First-principles data

Compound & Symmetry & Case & lab value & Functional & Calculated band gap [eV] \\
\hline
Ba1 F4 Ge1 & No. 12 & - & - & HSE06 & 5.49 \\
CsAuO2 & Cmcm & - & - & DD-r2SCANH with spin-orbit coupling & 4.75 \\
scheelite-type SrMoO4 & I41/a & - & - & PBE & 3.72 \\
K1 Nb1 Se2 & No. 194 & - & - & HSE06 & 1.20 \\
BaAg2SnSe4 & I222 & - & band gap = 1.42 eV (orthorhombic) & HSE06 & 0.87 \\
Hg2OI & C2/c & - & - & HSE06 & 1.63 \\
F4 Mn1 Zn1 & No. 109 & - & - & r2SCAN+U & 2.97 \\
Bi1 Hf2 O6 Rb1 & No. 8 & - & - & an optimally tuned hybrid with spin-orbit coupling & 5.07 \\
Cs1 O6 Ta2 Tl1 & No. 99 & - & - & PBEsol & 2.21 \\
Cl3 Kr1 Ti1 & No. 194 & - & - & r²SCAN & 0.64 \\
α-titanium(III) oxide & - & - & band gap = 0.1 eV (α, approximate value) & PBE & 0.00 \\
MnFe2P2 & I4/mmm & - & - & PBE & 0.00 \\
Ac1 Lu1 S3 & No. 63 & start: r²SCAN & - & GW (G0W0 from r2SCAN) & 2.16 \\
As4 Mg5 Zn1 & No. 156 & - & - & HSE06 & 1.22 \\
Cl1 La2 N5 Nb2 & No. 44 & - & - & r2SCANh & 1.93 \\
Ruddlesden–Popper Cs₂SnI₂Cl₂ & No. 139 & - & band gap = 2.62 eV & DD-RSH-CAM with spin-orbit coupling & 2.59 \\
Co1 F4 O2 W1 & No. 5 & - & - & PBE & 0.24 \\
Ag2 Se4 W1 & No. 121 & - & - & DD-r2SCANH with spin-orbit coupling & 1.87 \\
La1 O3 Pd1 & No. 62 & - & - & PBE & 0.00 \\
Li3 Na1 S4 Si1 & No. 9 & - & - & r2SCANh & 4.83 \\
PdCl₂ (palladium(II) chloride) & No. 148 & - & - & HSE06 & 2.51 \\
Ca₃(PO₄)₂ (tricalcium phosphate) & No. 166 & - & - & HSE06 & 7.48 \\
As3 I1 S6 & No. 1 & - & - & r2SCAN+D4 & 1.72 \\
Bi2 O3 Se2 Sr2 & No. 5 & - & - & HSE06 & 2.18 \\
C1 Li2 N2 Zr2 & No. 166 & - & - & HSE06 & 0.47 \\
N2 Sb2 U3 & No. 139 & - & - & HSE06 & 0.00 \\
O10 Pb2 S5 & No. 5 & - & - & PBE & 3.15 \\
NaAlS2 & R-3m & - & - & DD-RSH-CAM & 4.29 \\
RbIO₄ (rubidium periodate) & No. 88 & - & - & HSE06 & 4.57 \\
Na2 O4 Pb1 Sn1 & No. 13 & - & - & HSE06 & 2.89 \\
Ca3 Lu1 Sb3 & No. 161 & - & - & r2SCAN+rVV10 & 0.58 \\
Cu5 Lu1 S4 & No. 15 & - & - & r²SCAN & 1.54 \\